DFT results

DFT-r2SCAN predicts that Ag₂F₂HgS in Cmcm has an Ag 4d PDOS per atom integrated over occupied states of 9.8, an occupied Ag 4d band center relative to the valence band maximum of -2.44 eV, a Hg 5d PDOS per atom integrated over occupied states of 9.9, an occupied Hg 5d band center relative to the valence band maximum of -6.23 eV, a S 3p PDOS per atom integrated over occupied states of 4.8 and an occupied S 3p band center relative to the valence band maximum of -3.24 eV. r2SCAN shifted to the HSE06 gap with spin–orbit coupling gives Bi₂F₈KLi in P-1 a direct-transition absorption onset at α = 1 × 10⁴ cm⁻¹ of 5.55 eV, a calculated excess of the optical onset over the energy gap of 0.68 eV, a direct-transition absorption onset at α = 10 × 10⁴ cm⁻¹ of 5.76 eV, an α at 589 nm (direct transitions only) of 0.00 per μm and a limiting efficiency of a 0.5-micrometre-thick solar cell based on the direct absorption spectrum of 0.0 %. DFT-r2SCAN predicts that AuScY in P-62m has a volume-normalized absorption cross section of a small nanosphere in water (400–700 nm) of 21 μm²/μm³ and a volume-normalized absorption cross section of a small nanosphere in water (700–1350 nm) of 5.9 μm²/μm³. DFT-r2SCAN predicts that Ag₃Sc₄Zn₂ in C2/m has a net magnetic moment μ of 0.08 Bohr magnetons per atom.